{"compound": "ZnO2H2 (001) grown on Rb2PtCl6 (100)", "method": "r²SCAN+rVV10", "W_sep [J m-2]": 0.32, "closest atomic contact across the interface [Å]": 2.51, "interface dipole [eV]": 1.88}
{"compound": "film of tetragonal BaTiO3 (110) on Bi2Se3 (0001)", "method": "r²SCAN+rVV10 with HSE06 band edges", "ΔE_v (BaTiO3 relative to Bi2Se3) [eV]": -1.07}